compound	symmetry	case	functional	remark	result	experiment
monoclinic RhPtCa2Si2	P2_1/m, monoclinic	+1.5% isotropic strain within the (001) plane	DFT (r2SCAN)	-	V/N 20.2 Å³ per atom	-
hexagonal TiHfAsSb	P6_3mc, hexagonal	-	r2SCAN+rVV10	-	density of states within about 0.4 eV of the Fermi energy 0.634 states/eV per atom	-
orthorhombic AuNaSe	Cmme, orthorhombic	-	MACE-MPA-0 (machine-learned potential)	-	compression modulus 24 GPa	-
tetragonal AgBaPS4	I-4, tetragonal	-	DFT (r2SCAN)	doubtful: it relaxed to a cell whose proportions differ from the given one's by over 8%	harmonic mean of the directional hole effective masses 1.998 m_e; median photon energy of the optical transitions 6.343 eV	-
VZr2Pt2S10	P-3m1	-	r2SCAN+D3(BJ)	-	magnetic moment 0.07 μB/atom	-
monoclinic In2Rh8TiHf5	P2/m, monoclinic	-	HISS	-	density of states within about 0.4 eV of the Fermi energy 0.448 states/eV per atom	-
Cd3ZnTe4	R3m	-	SevenNet-l3i5 (machine-learned potential)	-	elastic constant C44 11.52 GPa; Poisson's ratio νH in the Hill approximation 0.338; polycrystalline longitudinal sound velocity 3.142 km s⁻¹; S-wave velocity of the polycrystalline material 1.556 km s⁻¹; elastic-constant Debye temperature TD 159.5 K	-
trigonal Sn3Cu5Ni4	P3m1, trigonal	+1% isotropic strain within the (11-20) plane	r2SCAN+rVV10	-	calculated electronic band gap 0.00 eV	-
epsilon-FeSi	P213	-3% biaxial strain in the (110) plane	DFT (r2SCAN)	-	strain energy 35.06 meV per atom; mean in-plane stress σ∥ (positive = tensile) -18.34 GPa	-
Na2SrSnSe4	I-42m	-	hybrid DFT (HSE06)	doubtful: it includes the strain energy of another functional's geometry	E_f -1.20 eV per atom	-
L12 PtFe3	-	-	DFT-PBEsol	-	density of states within about 0.2 eV of the Fermi energy 1.136 states/eV per atom; avg. Fermi velocity vF 2.985 10⁵ m/s; spin polarisation near the Fermi level -39.86 %; VRH shear modulus G 58.70 GPa; E_Hill 159.1 GPa; maximum atom-resolved spin moment 2.583 Bohr magnetons	ordered moment 2.7 μB (ordered fcc, for Fe)
hexagonal AlZr4SiC2	P-6m2, hexagonal	-	DFT-PBEsol	-	density of states within about 0.2 eV of the Fermi energy 0.379 states/eV per atom	-
rhombohedral Al4CuCaGe2	R-3m, rhombohedral	-	PET-OMat-S (machine-learned potential)	-	V/N 19.6 Å³ per atom	-
rhombohedral Zn2HgSn2Te5	R3m, rhombohedral	-	DFT (r2SCAN)	-	E_f -0.24 eV per atom	-
orthorhombic Cu4CdCaO6	Pmm2, orthorhombic	-	MACE-MPA-0 (machine-learned potential)	-	lowest zone-centre optic mode frequency (negative when imaginary) 63.77 1/cm	-
La3ZrIr2Rh2	P4mm	-	PET-OMAD-S (machine-learned potential)	without LO-TO splitting	highest-frequency Γ mode without LO–TO splitting 196 1/cm	-
trigonal Cd3MgSeTe3	P3m1, trigonal	-	DFT (r2SCAN)	-	harmonic mean of the directional hole effective masses 0.314 m_e; median photon energy of the optical transitions 4.928 eV	-
monoclinic BaSiP2O8	C2/m, monoclinic	-	hybrid DFT (HSE06)	-	V/N 12.6 Å³ per atom	-
rhombohedral Cu3Se2	R32, rhombohedral	-	HSEsol	-	compression modulus 80 GPa	-
antiperovskite Mn4N	-	-	SevenNet-l3i5 (machine-learned potential)	-	VRH shear modulus G 87.56 GPa; E_Hill 225.5 GPa; elastic constant C11 401.9 GPa; elastic constant C12 64.21 GPa; elastic constant C44 54.58 GPa; Poisson's ratio νH in the Hill approximation 0.287	-
tetragonal TaNbVO6	P4_2nm, tetragonal	spin-polarized, FM	hybrid DFT (HSE06)	-	maximum atom-resolved spin moment 2.476 Bohr magnetons	-
tetragonal Co2B	I4/mcm, tetragonal	-	OFR2	doubtful: it includes the strain energy of another functional's geometry	E_f -0.26 eV per atom	-
rhombohedral ScY3O6	R3, rhombohedral	-	DFT (r2SCAN)	-	volumetric mass density 4.924 g/cm^3; average distance from each atom to its closest neighbor 2.166 Å; a 5.673 Å; length of lattice vector c 14.80 Å; average nearest-neighbor distance at the 6-coordinate Sc site 2.148 Å	-
orthorhombic Ti3TaC2Ge2	Pmm2, orthorhombic	under uniaxial strain of +0.8% in the [001] direction	DFT (r2SCAN)	doubtful: the average over energy may be far from the value at the Fermi level itself, and can even change the other way	density of states within about 0.2 eV of the Fermi energy 0.525 states/eV per atom	-